Simulation summary

When triclinic AgGaP₂S₅Se (#1) is calculated with r²SCAN+D3(BJ) (remark: doubtful), the m_h* (harmonic average over directions) is 1.077 m_e.

We ran HSE06 on trigonal Ir₅Ni₇ (#156) (remark: doubtful) and found that its magnetic moment is 0.80 μB per atom.